Simulation summary

[DFT-PBEsol] HfSiO4 (R-3m, no. 166): calculated smallest direct gap = 4.991 eV
[PBE+D3(BJ)] ordered W0.5Mo0.5Se2 (P-3m1, no. 164): lattice constant a = 3.277 Å, lattice constant c = 25.50 Å, density = 8.341 g/cm³, mean distance to the nearest neighbour = 2.530 Å
[DFT-PBEsol] ordered Cs0.5Li0.5CuBr3 (I-4m2, no. 119), at 1.5 GPa: volume = 25 Å³ per atom
[DFT-PBEsol] GeZrO4 (P-4m2, no. 115) (remark: doubtful): hole mass (harmonic mean over directions) = 1.540 m_e
[PW91] TiNb3Co4 (P4/mmm): net moment = 0.8 μB per atom
[DFT-PBEsol] ordered In0.75Ga0.25 (Cmmm, no. 65) (remark: without LO-TO splitting): top optical phonon = 127 cm⁻¹
[HSE06@PBE] Se (P3121, no. 152): calculated band gap = 1.0 eV [measured: band gap = 1.74 eV (hexagonal, 300 K)]
[DFT (LDA)] Ge2SbGaTe5 (P3m1, no. 156), +1% equibiaxial strain in (0001) (remark: doubtful): density of states within about 0.2 eV of the Fermi level = 0.259 states/eV per atom
[PET-OMat-S+D3(BJ) (machine-learned potential)] BiSbSeTe2 (Cm): bulk modulus = 37 GPa
[PBE+D3(BJ)] HfPtSSe3 (P3m1): lattice constant a = 3.690 Å, lattice constant c = 11.19 Å, density = 8.091 g/cm³, mean distance to the nearest neighbour = 2.548 Å
[optB86b-vdW] SnZr2CGe2 (P3m1): energy of formation = 0.1 eV per atom
[DFT-PBE] SiGe (Cm), +1.6% biaxial strain in the (010) plane, other dimensions held: energy relative to the unstrained cell = 6.378 meV/atom, mean in-plane stress, positive in tension = 2.807 GPa
[DFT-PBEsol] SnSi2Ge3 (P3m1, no. 156), +2.4% [1-100] uniaxial strain, lateral dimensions fixed: density of states within about 0.2 eV of the Fermi level = 0.046 states/eV per atom, energy relative to the unstrained cell = 5.154 meV/atom, uniaxial stress, positive in tension = 2.948 GPa
[PBE+U] MnCu3Cs2O4 (Ibam, no. 72): volume = 17 Å³ per atom
[PBE+D3] BiSb3Se4Te2 (Pm), -1.5% biaxial strain in the (001) plane: hole mass (harmonic mean over directions) = 0.164 m_e, energy relative to the unstrained cell = 3.291 meV/atom, mean in-plane stress, positive in tension = -1.182 GPa
[HSE06@PBE] ordered In0.25Ga0.75Se (Cm, no. 8), [100] axis strained uniaxially by +1.5%: calculated band gap = 1.3 eV
[DFT-PBEsol] Cu3BiS3 (R-3, no. 148): density = 6.549 g/cm³, mean distance to the nearest neighbour = 2.386 Å, lattice constant a = 6.656 Å, lattice constant c = 19.66 Å, mean distance from the Bi site to its 6 nearest neighbours = 2.831 Å [measured: Cu3BiS3 (wittichenite, P212121): density = 6.19 g/cm³ (synthetic)]
[DFT-PBE] ordered PbSi2As1.5P1.5, two-dimensional (2D) nanosheet (remark: doubtful): electron affinity = 4.4 eV
[DFT-PBE] beta-Si3N4 (P63/m), +1.5% biaxial strain in the (0001) plane, other dimensions held: calculated band gap = 4.3 eV [measured: unstrained Si3N4 (amorphous): band gap = 5.0 eV (298 K)]
[SevenNet-0 (machine-learned potential)] ZrYbS2F2 (P4mm, no. 99): lowest optical phonon at the zone centre (negative if imaginary) = 85.98 cm⁻¹
[DFT (LDA)] NaGa4 (I4/mmm), -3.6% biaxial strain in the (001) plane: calculated band gap = 0.0 eV
[DFT-PBEsol] Ti3CaBa2O9 (Cmmm, no. 65): mean electron mass = 0.56 electron masses
[DFT-r2SCAN] WTe2, two-dimensional (2D) nanosheet: electron affinity = 3.7 eV
[AM05] Ca3FeN3 (P63/m), +1% biaxial strain in the (0001) plane, other dimensions held: calculated band gap = 0.0 eV